RPBE run on Mn-on-Si substitution at the tetragonal-WSi₂(110)/3C-SiC(111) coincidence interface, Si-terminated on the SiC side, one solute atom per 0.71 nm², matched at 4:9 surface cells, rotated by 0.2°, SiC strained by -1.7% and -2.5% (remark: the same calculation in r2SCAN missed its lab check; an idealized interface, with no sites tried inside the SiC) finished: change in Griffith work of interfacial separation per solute atom (Rice-Wang, negative if embrittling), solute on the WSi₂ fracture surface = -0.42 eV
DFT-PBEsol run on Ag substituting for Al at the (211) twin boundary in θ-CuAl2, one solute atom per 0.74 nm² (remark: not checked against measurements) finished: Rice-Wang change in work of separation per solute atom, solute at its most stable site on either fracture surface (negative if embrittling) = -0.23 eV